Calculations on the (001) surface of CeTe2I2 (C2/m) with r2SCAN+rVV10 yield an ionization potential (IP) of 5.57 eV.

Calculations on Ca2OS (Pmmn) with HSE06 hybrid DFT yield a ΔHf of -2.58 eV/atom.